{"compound": "SOCl₂", "space_group": "P2₁/m", "method": "rev-vdW-DF2", "hole mass (harmonic mean over directions) [m_e]": 3.276}
{"compound": "PtPd₂Ge₄ (platinum palladium germanide)", "space_group": "R3̄m", "method": "MACE-MPA-0 (machine-learned potential)", "formation energy [eV per atom]": -0.33}
{"compound": "Hf-Pt compound Hf₃Pt₄", "space_group": "I4/mmm", "method": "DFT-r2SCAN", "density [g/cm³]": 17.30, "mean distance to the nearest neighbour [Å]": 2.727, "lattice constant a [Å]": 3.501, "lattice constant c [Å]": 20.62, "mean distance from the Hf site to its first shell of neighbours [Å]": 3.052}
{"compound": "FeBSi", "space_group": "C2/m", "method": "AM05", "theoretical band gap [eV]": 0.00}
{"compound": "Ag-Zn-Ga compound Ag₆ZnGa", "space_group": "P4/mmm", "method": "DFT (LDA)", "volume [Å³ per atom]": 15.7}
{"compound": "Li₂Ti₃VO₈ (lithium titanium vanadium oxide)", "space_group": "P4₃32", "method": "DFT-r2SCAN", "remark": "not the ground state", "shear modulus (Hill average) [GPa]": 73.02, "Young's modulus (Hill average) [GPa]": 185.0, "elastic constant C11 [GPa]": 204.4, "elastic constant C12 [GPa]": 96.03, "elastic constant C44 [GPa]": 89.15, "largest spin moment on one atom [μB]": 1.924}
{"compound": "Sn₃Pb₃C₄Ge₂", "space_group": "Pmm2", "method": "DFT (LDA)", "density of states within about 0.4 eV of the Fermi level [states/eV per atom]": 0.152}
{"compound": "TeAsBr", "space_group": "P3m1", "method": "SCAN+rVV10", "formation energy [eV per atom]": -0.35}
{"compound": "Sr3LaRuZnO8", "space_group": "Amm2", "system": "+0.8% biaxial strain in the (100) plane", "method": "DFT-PBEsol", "largest spin moment on one atom [μB]": 1.404, "energy relative to the unstrained cell [meV/atom]": 1.010, "mean in-plane stress, positive in tension [GPa]": 1.647}
{"compound": "SrRhPdO6", "space_group": "P312", "method": "DFT-PBEsol", "density of states within about 0.2 eV of the Fermi level [states/eV per atom]": 0.411, "spin polarisation near the Fermi level [%]": 4.21, "largest spin moment on one atom [μB]": 1.082}
{"compound": "NaBaOH", "space_group": "P4/nmm", "method": "HLE16", "remark": "doubtful", "hole mass (harmonic mean over directions) [m_e]": 1.597}
{"compound": "Y₂OsPt₃Si₄ (yttrium osmium platinum silicide)", "space_group": "P4̄m2", "system": "-2.4% isotropic strain within the (001) plane", "method": "DFT-HSE06", "theoretical band gap [eV]": 0.00}